Computed values

| Compound | Space group | Case | Functional | Remark | Frequency of resonant phonon scattering [THz] |
|---|---|---|---|---|---|
| silicon-I | - | substitutional Mo dopant (MoSi), charge q = 0, 2S = 2 | PBEsol (partly with r2SCAN force constants) + T-matrix | not checked against measurements; leaves out scattering by the defect's spin or reorientation; from a small supercell, whose images affect the defect strongly | 2.1 |
| 4H-silicon carbide | - | Fe atom occupying a Si lattice site (FeSi), polytype 4H, Si h-site, defect charge -1, spin 2S = 5 | r2SCAN + T-matrix | not checked against measurements; the defect's scattering is probably a little low; a weak resonance can come from the cell's size; leaves out scattering by the defect's spin or reorientation | 6.2 |
| C | Fd-3m | interstitial Al, charge +2, 1 unpaired electron | r2SCAN + T-matrix | not checked against measurements; leaves out scattering by the defect's spin or reorientation | 9.3 |
| zinc-blende indium phosphide | - | Co atom occupying an In lattice site (CoIn), charge state -1, 3 unpaired electrons | HSE06 (partly with r2SCAN force constants) + T-matrix | not checked against measurements; the defect's scattering is probably a little low; a weak resonance can come from the cell's size; leaves out scattering by the defect's spin or reorientation | 3.0 |
| wurtzite aluminum nitride | P63mc | Mn atom occupying an Al lattice site (MnAl), charge state -1, 5 unpaired electrons | HSE06 (partly with r2SCAN force constants) + T-matrix | not checked against measurements; the defect's scattering is probably a little low; a weak resonance can come from the cell's size; leaves out scattering by the defect's spin or reorientation | 5.0 |
| c-BN | - | Zn atom occupying a B lattice site, defect charge of -1 | PBEsol (partly with r2SCAN force constants) + T-matrix | not checked against measurements; the defect's scattering is probably a little low; a weak resonance can come from the cell's size | 6.7 |
| corundum (alumina) | - | Ge atom occupying an Al lattice site (GeAl), charge state -1 | r2SCAN + T-matrix | not checked against measurements; the defect's scattering is probably a little low; a weak resonance can come from the cell's size | 4.1 |
| cubic gallium arsenide | - | Al atom occupying a Ga lattice site (AlGa), charge state q = 0 | PBEsol (partly with r2SCAN force constants) + T-matrix | not checked against measurements | 3.2 |
| beta-silicon nitride | - | O at an interstitial site (O_i), charge state -2 | r2SCAN + T-matrix | not checked against measurements; the defect's scattering is probably a little low; a weak resonance can come from the cell's size; this method makes the pure crystal's conductivity far too high | 5.4 |
| zinc-blende Ge0.5Si0.5 | - | C atom occupying a Si lattice site (CSi), ordered structure, neutral charge state | HSE06 (partly with r2SCAN force constants) + T-matrix | not checked against measurements; the real, disordered material conducts heat much less well | 4.8 |
| indium gallium zinc oxide (ZnInGaO4) | R3m | vanadium atom occupying a Zn lattice site, ordered model, q = +3 | PBEsol (partly with r2SCAN force constants) + T-matrix | not checked against measurements; the defect's scattering is probably a little low; a weak resonance can come from the cell's size; the real, disordered material conducts heat much less well | 2.1 |